Calculated properties

orthorhombic Sb3Ga2PAs4 (Imm2) | HSE06 | formation enthalpy: 0.08 eV/atom
tetragonal ScTiCu4Al2 (P4/mmm) | r2SCAN | formation enthalpy: -0.41 eV/atom
Cs2ScBiTe4 (P2/m) | PET-MAD-S 1.6 (machine-learned potential) | formation enthalpy: -1.12 eV/atom
rhombohedral ScNaO2 (R-3m) | HSE06 | formation enthalpy: -2.75 eV/atom